DFT results

ordered Si$_{1.5}$Ge$_{0.5}$As$_2$O (space group P1) by PBE+D3 → ΔH$_f$ -0.60 eV atom⁻¹
LaCuOSe (space group P4/nmm), (100) surface, 4.0 Å film by PBEsol → conduction band minimum below the vacuum level 2.90 eV